* MnFeSn (Cmcm, #63): r²SCAN magnitude of m_s(Mn) with SOC 3.69 μB, magnitude of m_s(Fe) with SOC 2.53 μB
* LaYRh4In2 (P-6m2, #187): r²SCAN number of 5d electrons per lanthanum atom in filled states 2.0, centre of gravity of the occupied La 5d states with respect to the Fermi energy -2.38 eV, number of 4f electrons per lanthanum atom in filled states 0.2, centre of gravity of the occupied La 4f states with respect to the Fermi energy -1.57 eV, number of 4d electrons per yttrium atom in filled states 1.9, centre of gravity of the occupied Y 4d states with respect to the Fermi energy -2.37 eV
* KMgZnCl5 (C2/c, #15): r2SCAN+rVV10 number of 3p electrons per potassium atom in filled states 6.0, barycentre of the filled part of the K 3p band referenced to the valence band edge E_v -11.00 eV, number of 3d electrons per zinc atom in filled states 10, barycentre of the filled part of the Zn 3d band referenced to the valence band edge E_v -4.83 eV, number of 3p electrons per chlorine atom in filled states 5.7, barycentre of the filled part of the Cl 3p band referenced to the valence band edge E_v -1.30 eV
* Mn2TiO4 (P4322): r2SCAN+U shifted to the HSE06 gap direct absorption onset at α = 1 μm⁻¹ 3.06 eV, theoretical absorption onset relative to the band gap 0.29 eV, direct absorption onset at α = 10 μm⁻¹ 3.37 eV, direct-transition absorption coefficient α(589 nm) 0.00 per μm, ideal solar cell efficiency for a 0.5 μm thick absorber with direct absorption only 4.0 %
* C13H18N4S (P-1): r2SCAN+rVV10 shifted to the HSE06 gap zero-frequency electronic refractive index 1.74, ε_inf 3.02, n at 589 nm 1.77, long-wavelength Δn 0.184, birefringence at a wavelength of 589 nm 0.206, Abbe value 28
* CaPd3Bi2 (C2/m, #12): r²SCAN density of states at the Fermi level 0.41 per eV per atom
* NiIn3Sn (C2/m): r²SCAN main component V_zz of the EFG tensor at Ni 0.73 ×10²¹ V/m², asymmetry parameter of the electric field gradient at Ni 0.35, magnitude of the Ni quadrupole coupling constant 2.86 MHz, highest ν_NQR(Ni) 1.46 MHz, main component V_zz of the EFG tensor at Sn 11.7 ×10²¹ V/m², asymmetry parameter of the electric field gradient at Sn 0.50
* C11H12O3 (P21, #4): r2SCAN+rVV10 ΔH_f -0.24 eV per atom
* Sc2RhGa5 (I4/mmm, #139): r²SCAN Sc-3d N(E_F) per eV per Sc atom 0.68, Rh-4d N(E_F) per eV per Rh atom 0.68, Ga-4s N(E_F) per eV per Ga atom 0.074, Ga-4p N(E_F) per eV per Ga atom 0.19
* antifluorite lithium telluride (Fm-3m, #225): HSE06 theoretical bandgap energy 3.20 eV
* SrLaAl4 (F-43m, #216): r²SCAN main component V_zz of the EFG tensor at Sr 0.00 ×10²¹ V/m², main component V_zz of the EFG tensor at La 0.00 ×10²¹ V/m², main component V_zz of the EFG tensor at Al 1.20 ×10²¹ V/m², asymmetry parameter of the electric field gradient at Al 0.00, magnitude of the Al quadrupole coupling constant 4.25 MHz, highest ν_NQR(Al) 1.28 MHz
* β-lithium hexafluorovanadate(III): HSE06 theoretical smallest direct band-gap energy E_g,dir 3.64 eV
* Ca6AsP2N (P21/c, #14): r²SCAN shear modulus of elasticity 25.8 GPa, Young modulus 66.5 GPa, ν 0.29, mass density 2.63 g/cm3, bulk modulus of elasticity 51.7 GPa, universal anisotropic index 0.71
* Ba3Fe2WO9 (P-3m1, #164): r2SCAN+U average Bader volume per Ba atom 20.8 Å^3, average Bader volume per Fe atom 7.8 Å^3, average Bader volume per W atom 8.4 Å^3, average Bader volume per O atom 12.4 Å^3
* CuMgCoO4 (Imma, #74): HSE06 theoretical smallest direct band-gap energy E_g,dir 2.48 eV
* Zr2Rh3Al (P63/mmc, #194): r²SCAN number of 4d electrons per zirconium atom in filled states 2.9, centre of gravity of the occupied Zr 4d states with respect to the Fermi energy -2.63 eV, number of 4d electrons per rhodium atom in filled states 8.3, centre of gravity of the occupied Rh 4d states with respect to the Fermi energy -3.09 eV, number of 3p electrons per aluminum atom in filled states 2.2, centre of gravity of the occupied Al 3p states with respect to the Fermi energy -3.62 eV